First-principles data

alpha-quartz silicon dioxide, C–C defect pair (C(O)–C(Si)), charge 0, atom: C with 1 C at 1.36 Å, 1 O at 1.40 Å and 1 Si at 1.88 Å, part of the defect | PBEsol ΔSCF on r2SCAN geometries (remark: such values missed their lab check) | C 1s core-level shift with respect to C_Si in the 0 charge state -6.54 eV